With r2SCAN on HSE06 geometries, we obtain for Sc incorporated on the Hf sublattice next to H in an interstitial position (Sc_Hf–H_i) in baddeleyite-type hafnium(IV) oxide (charge -1, spin 1/2, about C1 symmetry, nucleus: Sc with 7 O at 2.10 to 2.23 Å and 1 H at 2.38 Å, part of the defect, 4.14 Å from the atom with the most spin) (remark: this charge is never the stable one) a N↑ − N↓ in the atom's Voronoi cell of 0.016 electrons. With r2SCAN, we obtain for N on O's site in rutile SnO2 in P42/mnm (net spin 2 μB at charge +3 and 1 μB at charge +2) (remark: it has rearranged away from the named sites; one charge is never the lowest (negative U); one charge would lose its carrier to a band; such energies were too low in their lab check) a vertical emission energy for radiative electron capture at charge state +3 of 0.45 eV and a vertical optical transition energy for hole ionization at q = +3 of 1.33 eV. Calculations on a 6-layer WSe2 with stacking sequence AbA-BcB-AbA-BcB-CaC-AbA (sites lettered from the bottom, anions in capitals) with optB86b-vdW (remark: not checked against measurements; sensitive to the choice of valence shells) yield an interplanar spacing across the van der Waals gap between layers 1 and 2 from the bottom of 3.196 Å, an interplanar spacing across the van der Waals gap between layers 2 and 3 from the bottom of 3.197 Å, an interplanar spacing across the van der Waals gap between layers 3 and 4 from the bottom of 3.198 Å, an interplanar spacing across the van der Waals gap between layers 4 and 5 from the bottom of 3.197 Å and an interplanar spacing across the van der Waals gap between layers 5 and 6 from the bottom of 3.197 Å. With r2SCAN+rVV10, we obtain for a surface Ga atom (bonded to 3 As, and to S of the adsorbate; 0.2 Å below the adsorbate-free surface's top heavy atom) beside the adsorbed product of the step H2S → SH* + H* (H2S dissociates at a bond to H) on bare GaAs(110) surface (coverage 0.74 per nm²) (remark: the product may have lower forms) a shortest Ga–As bond of 2.43 Å, a Ga-As bond length (max) of 2.55 Å and a bond length between surface Ga and adsorbate S of 2.23 Å. With rev-vdW-DF2, we obtain for HfSSe (Se-Hf-S from the top) on HfSe2 halfway between AbC AcB and AbC BaC stacking (sites lettered from the bottom, anions in capitals, strained to a common lattice) (remark: not checked against measurements; sensitive to the choice of valence shells) a stacking energy ΔE_stack relative to the AbC AcB registry of 11.59 meV per unit cell and a distance from the top atomic plane of the lower layer to the bottom atomic plane of the upper layer of 3.156 Å. With LAK on r2SCAN geometries, we obtain for an In atom (bonded to 5 O and 1 H; to 6 O without the defect; 2.04 Å from the defect) at interstitial H (charge -1; as H on metal; nearest metals In at 1.8 Å, In at 2.0 Å, Ga at 2.9 Å, In at 3.1 Å and In at 3.3 Å) in amorphous In-Ga oxide (In:Ga = 3:1) (remark: such values missed their lab check, which had only other elements; a learned potential made the glass; usually not the lowest form at this charge) a C_Q(¹¹⁵In) of -258 MHz. With r2SCAN, we obtain for an O atom (bonded to 3 In and 1 Zn; 3.33 Å from the defect) at an O vacancy holding one H (charge +1; as H on metal; the missing O was bonded to 3 In; nearest metals In at 2.1 Å, In at 2.2 Å, In at 2.5 Å, Zn at 3.1 Å and Zn at 3.1 Å) in amorphous InZnO_x (In/Zn = 2/1) (remark: not checked against measurements; a learned potential made the glass; without the cell's charged background, about 0.2 eV higher per unit of positive charge; with the core hole its sign may differ) an O 1s binding energy shift without final-state effects, relative to the O average in the defect-free film of -0.06 eV and an initial-state ΔBE(O 1s) vs. the same atom without the defect of 0.07 eV. Calculations on hexagonal GaN (P63mc) in which As substitutes for 1.39% of the N (dopant concentration 6.1×10²⁰ cm⁻³) (periodic array of neutral dopants, at the undoped r2SCAN lattice, no spin-orbit coupling) with r2SCAN (remark: not checked against measurements) yield a number of free charge carriers in the host bands per impurity atom of 0.00. With r2SCAN+rVV10, we obtain for a single W adatom on Mo(110) with Cu in a quarter of its top layer (remark: the added element's arrangement is assumed) a nearest-neighbor Mo distance at the lowest-energy site of 2.40 Å, an adsorption height at the most stable site, measured from the clean surface's topmost atom of 1.52 Å, a Bader charge in the ground-state adsorption site of -0.12 e and a Hirshfeld spin moment (absolute value) of the adsorbed atom at its global-minimum adsorption site of 0.00 μB. Calculations on an In atom (bonded to 6 O; 2.78 Å from the defect) at interstitial H (charge +1; as a hydroxyl; nearest metals Ga at 2.4 Å, Ga at 2.4 Å, Ga at 2.4 Å, In at 2.8 Å and In at 2.9 Å) in amorphous InGaO_x (In/Ga = 2/1) with LAK on r2SCAN geometries (remark: such values missed their lab check, which had only other elements; a learned potential made the glass) yield a C_Q(¹¹⁵In) of -175 MHz. Calculations on a freestanding 1.7-nm-thick (100)-oriented thin film of AuAl2 (gold dialuminide) in Fm-3m (11 atomic layers, both faces Al-terminated, 300 K, current along [011]) with PBEsol on rescaled r2SCAN geometries (remark: not checked against measurements) yield a conductance per unit width in the ballistic limit (Fermi energy shifted by -0.2 eV) of 17.1 G₀/nm, a conductance per unit width in the ballistic limit (Fermi energy shifted by -0.1 eV) of 17.0 G₀/nm, a conductance per unit width in the ballistic limit (Fermi energy shifted by +0.1 eV) of 14.6 G₀/nm and a conductance per unit width in the ballistic limit (Fermi energy shifted by +0.2 eV) of 14.2 G₀/nm. With HSE06, we obtain for La on Zr's site next to Nb on Zr's site in monoclinic ZrO2 in P21/c (charge +1, spin 1/2, about C1 symmetry, nucleus: La with 7 O at 2.31 to 2.43 Å, part of the defect, 4.39 Å from the atom with the most spin) (remark: a lower, rearranged state exists; the isotropic part lacks core polarization) a lanthanum-139 principal hyperfine constant closest to zero of 79.5 MHz, a middle eigenvalue of the ¹³⁹La hyperfine interaction tensor (ordered by absolute value) of 80.2 MHz and an eigenvalue of the ¹³⁹La hyperfine interaction tensor with the largest absolute value of 190 MHz. Calculations on GaP (F-43m) with Ge on 1.56% of the P sites (3.9×10²⁰ cm⁻³) (periodic array of neutral dopants, at the undoped r2SCAN lattice, no spin-orbit coupling) with TASK on r2SCAN geometries (remark: not checked against measurements) yield an energy of the L valley above the CBM (undoped) of 0.232 eV, a doping-induced shift of the L valley relative to the conduction band edge of 0.000 eV, a conduction band energy at the Γ point with respect to the CBM in the pristine host of 0.797 eV and a doping-induced shift of the Γ valley relative to the conduction band edge of -0.018 eV. Calculations on an O atom (neighbours Zn at 1.91 Å (which has 4 O), Zn at 2.00 Å (5 O), In at 2.11 Å (6 O), Zn at 2.40 Å (5 O)) in amorphous In-Zn oxide (In:Zn = 1:2) (defect-free, quenched sample 3) with HSE06 ΔSCF on r2SCAN geometries (remark: not checked against measurements; a learned potential made the glass) yield a XPS chemical shift ΔEb of the O 1s level relative to its mean in the defect-free film of -0.89 eV. With transition-state theory with Eckart tunneling on r2SCAN-D4//ωB97X-D3(BJ), we obtain for the gas-phase ligand exchange Ni(Me-amd)2 + AlH3 → NiH(Me-amd) + AlH2(Me-amd) (Me-amd: N,N'-dimethylacetamidinate) (remark: not checked against measurements; in ωB97M-V at 300 °C it's limited by collisions, so only an upper bound; needs a change of spin, so may be far slower; overstated, as the saddle lies below the reactants; the pair may be trapped as a complex) a log₁₀ k∞ at 100 °C (triplet PES, k∞ in cm³ molec⁻¹ s⁻¹) of -9.4, a log₁₀ k∞ at 200 °C (triplet PES, k∞ in cm³ molec⁻¹ s⁻¹) of -9.3, a log₁₀ k∞ at 300 °C (triplet PES, k∞ in cm³ molec⁻¹ s⁻¹) of -9.3 and a log₁₀ k∞ at 400 °C (triplet PES, k∞ in cm³ molec⁻¹ s⁻¹) of -9.2. Calculations on oxygen interstitial near the heterointerface of an amorphous Al2O3 film on amorphous InGaZn4O7 (0.7 Å into the amorphous Al2O3 from interface 1, bonded to 1 Al + 3 Zn at charge +1, bonded to 1 Al + 1 Ga + 1 Zn at charge -2) with HSE06 (remark: one site in one model; shallow levels aren't counted; the defect moves or rebonds away from this site; its depth differs with its charge) yield a stable charge state at the a-InGaZn4O7 VBM of 1 e and a stable charge state with the Fermi level at the conduction band minimum of a-InGaZn4O7 of -2 e.